Calculated properties

SrGe2O5 [P-1]
functional: HSE06
Raman scattering efficiency of the strongest peak above 50 cm⁻¹ (HSE06): 57.6 10⁻⁹ per cm and steradian
HSE06 differential Raman cross section per unit volume summed over all non-LO lines above 50 cm⁻¹: 244.7 10⁻⁹ per cm and steradian
area of the most intense Raman band as a percentage of the total spectral area (HSE06): 24 %
ω_max(Γ) in HSE06 without LO-TO splitting: 864 cm-1

CaAl2O4 [P21/m]
functional: HSE06
Raman scattering efficiency of the strongest peak above 50 cm⁻¹ (HSE06): 7.3 10⁻⁹ per cm and steradian
HSE06 differential Raman cross section per unit volume summed over all non-LO lines above 50 cm⁻¹: 48.0 10⁻⁹ per cm and steradian
area of the most intense Raman band as a percentage of the total spectral area (HSE06): 15 %
ω_max(Γ) in HSE06 without LO-TO splitting: 751 cm-1

GeTe [Cmc21, orthorhombic]
functional: HSE06+D3
Raman scattering efficiency of the strongest peak above 50 cm⁻¹ (HSE06): 103369 10⁻⁹ per cm and steradian
HSE06 differential Raman cross section per unit volume summed over all non-LO lines above 50 cm⁻¹: 299352 10⁻⁹ per cm and steradian
area of the most intense Raman band as a percentage of the total spectral area (HSE06): 35 %
ω_max(Γ) in HSE06 without LO-TO splitting: 185 cm-1
lab value: GeTe (rhombohedral, R3m): highest zone-centre phonon 123 cm⁻¹ (A1 mode, Raman)

tungsten oxide WO3 [P6, hexagonal]
functional: HSE06
Raman scattering efficiency of the strongest peak above 50 cm⁻¹ (HSE06): 1192.4 10⁻⁹ per cm and steradian
HSE06 differential Raman cross section per unit volume summed over all non-LO lines above 50 cm⁻¹: 7380.0 10⁻⁹ per cm and steradian
area of the most intense Raman band as a percentage of the total spectral area (HSE06): 16 %
ω_max(Γ) in HSE06 without LO-TO splitting: 1029 cm-1

Ca5Al2P6 [Pbam]
functional: HSE06
Raman scattering efficiency of the strongest peak above 50 cm⁻¹ (HSE06): 897.1 10⁻⁹ per cm and steradian
HSE06 differential Raman cross section per unit volume summed over all non-LO lines above 50 cm⁻¹: 5914.2 10⁻⁹ per cm and steradian
area of the most intense Raman band as a percentage of the total spectral area (HSE06): 15 %
ω_max(Γ) in HSE06 without LO-TO splitting: 454 cm-1

LaCaH3F2 [P-4m2, tetragonal]
functional: HSE06
Raman scattering efficiency of the strongest peak above 50 cm⁻¹ (HSE06): 147.0 10⁻⁹ per cm and steradian
HSE06 differential Raman cross section per unit volume summed over all non-LO lines above 50 cm⁻¹: 615.3 10⁻⁹ per cm and steradian
area of the most intense Raman band as a percentage of the total spectral area (HSE06): 24 %
ω_max(Γ) in HSE06 without LO-TO splitting: 1047 cm-1

calcium lanthanum hydride CaLaH5 [P4/mmm, tetragonal]
functional: HSE06
Raman scattering efficiency of the strongest peak above 50 cm⁻¹ (HSE06): 267.7 10⁻⁹ per cm and steradian
HSE06 differential Raman cross section per unit volume summed over all non-LO lines above 50 cm⁻¹: 642.0 10⁻⁹ per cm and steradian
area of the most intense Raman band as a percentage of the total spectral area (HSE06): 42 %
ω_max(Γ) in HSE06 without LO-TO splitting: 1165 cm-1

strontium lanthanum vanadium oxide SrLaVO5 [P21/c, monoclinic]
functional: HSE06
Raman scattering efficiency of the strongest peak above 50 cm⁻¹ (HSE06): 83.4 10⁻⁹ per cm and steradian
HSE06 differential Raman cross section per unit volume summed over all non-LO lines above 50 cm⁻¹: 599.4 10⁻⁹ per cm and steradian
area of the most intense Raman band as a percentage of the total spectral area (HSE06): 14 %
ω_max(Γ) in HSE06 without LO-TO splitting: 958 cm-1